Simulation summary

Crystal, Space group, Case, Functional, Remark, Result
antifluorite Li2O, -, "+4.5% uniaxial strain along [111], other dimensions held", r²SCAN, -, direction-averaged hole mass mh (harmonic mean) 1.444 m0
OsRuFe2P8, C2/m, -, r²SCAN, doubtful, direction-averaged hole mass mh (harmonic mean) 1.441 m0
orthorhombic Pb2HfOS3, Immm, -, MS1, -, direction-averaged hole mass mh (harmonic mean) 0.287 m0
monoclinic LuYO4, Cm, -, r²SCAN, doubtful, direction-averaged hole mass mh (harmonic mean) 2.095 m0
Ga4AlBN6, R3, -, DFT-LDA, -, direction-averaged hole mass mh (harmonic mean) 0.656 m0
Zn3TaVO8, Cmc21, -, r²SCAN, -, direction-averaged hole mass mh (harmonic mean) 1.833 m0; ω_max(Γ) of the simulation cell 883.1 cm^-1; ΔE_mix vs. Cmce Zn3V2O8 and Cmce Zn3Ta2O8 -0.869 meV/atom
tetragonal CaAl2S4, I422, -, GGA-PBEsol, doubtful, direction-averaged hole mass mh (harmonic mean) 1.086 m0
orthorhombic BaPb2O3, Immm, -, AM05, -, direction-averaged hole mass mh (harmonic mean) 0.366 m0
SrMgAsCl, R3m, -, r²SCAN, doubtful, direction-averaged hole mass mh (harmonic mean) 0.476 m0
orthorhombic BaSe3, Cmcm, -, mTASK, -, direction-averaged hole mass mh (harmonic mean) 0.884 m0
trigonal ScAgSe2, P3m1, -, r²SCAN, -, direction-averaged hole mass mh (harmonic mean) 0.359 m0
rhombohedral MgCd2Zn3O6, R3, -, GGA-PBEsol, -, direction-averaged hole mass mh (harmonic mean) 0.413 m0
trigonal SrSn2Te3, P-3m1, -, r²SCAN, -, direction-averaged hole mass mh (harmonic mean) 0.173 m0
cubic NaAg3TiS4, P-43m, -, DFT-LDA, -, direction-averaged hole mass mh (harmonic mean) 0.617 m0
orthorhombic SnPb3SSe3, Pmm2, -, r²SCAN, doubtful, direction-averaged hole mass mh (harmonic mean) 0.252 m0
tetragonal Li2ZnSiTe4, I-42m, -, r²SCAN, -, direction-averaged hole mass mh (harmonic mean) 0.856 m0
tetragonal Na4OCl2, I4/mmm, -, DFT-LDA, doubtful, direction-averaged hole mass mh (harmonic mean) 2.248 m0
tetragonal Al4GeSb2Te, I-42m, -, r²SCAN, -, direction-averaged hole mass mh (harmonic mean) 0.219 m0; ω_max(Γ) of the simulation cell 359.1 cm^-1
Pb2Zn3S2Se3, R3m, -, r²SCAN, -, direction-averaged hole mass mh (harmonic mean) 0.421 m0
tetragonal B2NP, P-4m2, -, GGA-PBEsol, -, direction-averaged hole mass mh (harmonic mean) 0.297 m0; G_VRH 211.6 GPa; Young's modulus E in the Hill approximation 489.5 GPa; elastic modulus C11 522.8 GPa; elastic modulus C12 54.67 GPa
hexagonal Mg2BeBN3, P63/mmc, -, GGA-PBEsol, -, direction-averaged hole mass mh (harmonic mean) 1.169 m0
monoclinic Fr2K4I4BrCl, Cm, -, AM05, doubtful, direction-averaged hole mass mh (harmonic mean) 1.891 m0
rhombohedral CaMgTl2Cl6, R-3, -, GAM, -, direction-averaged hole mass mh (harmonic mean) 2.336 m0
InGa5Sb6, P-4m2, -, mTASK, -, direction-averaged hole mass mh (harmonic mean) 0.069 m0
monoclinic Sn2TiS5Se, Cm, -, HLE16, doubtful, direction-averaged hole mass mh (harmonic mean) 0.570 m0
rhombohedral CaSrICl3, R3m, -, GGA-PBEsol, -, direction-averaged hole mass mh (harmonic mean) 1.251 m0; G_VRH 7.99 GPa; Young's modulus E in the Hill approximation 21.10 GPa; elastic modulus C11 40.13 GPa; elastic modulus C12 18.97 GPa
Ba2CaZnC4O12, Pm, -, GGA-PBEsol, doubtful, direction-averaged hole mass mh (harmonic mean) 2.378 m0
PbTl2Se2O8, R-3m, -, DFT-LDA, -, direction-averaged hole mass mh (harmonic mean) 2.653 m0
trigonal NaInS2, P3m1, -, DFT-LDA, doubtful, direction-averaged hole mass mh (harmonic mean) 0.689 m0
half-Heusler HfPtGe, F-43m, -, DFT-LDA, -, direction-averaged hole mass mh (harmonic mean) 0.343 m0; G_VRH 68.21 GPa; Young's modulus E in the Hill approximation 181.1 GPa; elastic modulus C11 238.8 GPa; elastic modulus C12 142.6 GPa
MgLaNO, P4/mmm, -, r²SCAN+rVV10, doubtful, direction-averaged hole mass mh (harmonic mean) 0.654 m0
rhombohedral C5P4, R3c, -, rVV10, -, direction-averaged hole mass mh (harmonic mean) 1.282 m0; G_VRH 3.87 GPa; Young's modulus E in the Hill approximation 10.14 GPa; elastic modulus C11 12.69 GPa; elastic modulus C12 8.68 GPa